formula, space group, case, method, remark, result
Ga4PAsSb2, Pmm2, "+1.5% uniaxial strain along [010], other dimensions held", r2SCAN meta-GGA, -, "E(ε) − E(0) 2.149 meV per atom; uniaxial stress (+ tensile, − compressive) 1.815 GPa"
alpha-Sn, Fd-3m, +1% biaxial strain in the (111) plane, r2SCAN+SOC, -, DOS near EF (about ±0.2 eV) 0.045 states/eV per atom
LaN₄Sc₃, "P4̄3m, no. 215", in the YSc₃N₄ lattice, DFT-LDA, -, calculated minimum direct band gap 2.056 eV
InPdPtSc, "F4̄3m, no. 216", "(111) biaxial strain, ε = -3.6%", MACE-MPA-0 (machine-learned potential), without LO-TO splitting, ω_max(Γ) 217 cm-1
CaScCuTe3, P21/m, -, GGA-PBEsol, -, E_form -1.08 eV atom⁻¹
Mo₂N₅Nb₂Ti, "P3m1, no. 156", -, r2SCAN meta-GGA, -, DOS near EF (about ±0.2 eV) 0.343 states/eV per atom
VIn3O4Cl4, Fmm2, -, r2SCAN+D3(BJ)-ATM, doubtful, CBM effective mass 5.67 mₑ
AgNaSe, "P6₃/mmc, no. 194", -, HSE06 hybrid DFT, -, calculated minimum direct band gap 0.648 eV
AlGa₃P₂Sb₂, "R3m, no. 160", -2.4% [112̄0] uniaxial strain, PET-OMAD-S (machine-learned potential), -, min. optical phonon freq. at Γ (imag. as negative) 36.97 cm-1
Al₂Nb₅V, "I4/mmm, no. 139", -, HSE03, -, atomic volume 16.8 Å^3/atom
CsH₄RbSi₂, "P1, no. 1", -, r2SCAN meta-GGA, -, Γ-point frequency of the computational cell's topmost phonon branch 1937 cm-1; mixing enthalpy with respect to C2 RbSiH₂ and C2 CsSiH₂ 1.548 meV per atom
Cs₃La₃S₃SeTe₂, "Cm, no. 8", -, GGA-PBEsol, -, atomic volume 35.2 Å^3/atom